| Compound | Space group | Case | Method | Remark | Result |
|---|---|---|---|---|---|
| AlN | - | antisite aluminum on the nitrogen sublattice, charge +1, spin 3/2, about C3v symmetry, nucleus: Al with 4 N at 1.88 to 2.12 Å and 4 Al at 2.39 to 2.61 Å, 2.39 Å from the atom with the most spin | PBEsol on HSE06 geometries | the isotropic part lacks core polarization | isotropic ²⁷Al hyperfine coupling a 8.88 MHz; axial ²⁷Al hyperfine coupling b (A∥ = a + 2b) 5.37 MHz |
| Si(111):H (1 H per topmost Si) | - | ordered monolayer of the alkene C8H8 (Si-H* + R-CH=CH2 → Si-CH2CH2R*, R = phenyl), coverage 3.91 molecules nm⁻², 2 per surface cell | rev-vdW-DF2 | this kind of calculation missed its lab check; such changes were mostly too negative | change in work function on coating (the step in the vacuum level, with no band bending) -0.51 eV |
| free-standing α-PbO2-type (Pbcn) TiO2(110) slab with 2 cation layers | - | orientation given in the axes of a 4.5 × 5.5 × 4.9 Å cell, both faces clean | one-shot HSE06 on r2SCAN+rVV10 orbitals and geometries | this method missed its lab check; the k-mesh can miss a band edge | ionisation energy (from the bulk band edge, mean of both faces) 7.94 eV |
| Al2Cu | I4/mcm | substrate-free layer, 2.83 nm thick, parallel to the (110) plane, atomic layers: 27, termination: Al on Cu (both faces), unrelaxed first interlayer spacing: 0.77 Å, temperature: 300 K, current direction: [001] | PBEsol on rescaled r2SCAN geometries | not checked against measurements | ballistic conductance per width (Fermi level shifted by -0.2 eV) 35.1 G₀/nm; ballistic conductance per width (Fermi level shifted by -0.1 eV) 36.3 G₀/nm; ballistic conductance per width (Fermi level shifted by +0.1 eV) 36.3 G₀/nm; ballistic conductance per width (Fermi level shifted by +0.2 eV) 35.4 G₀/nm |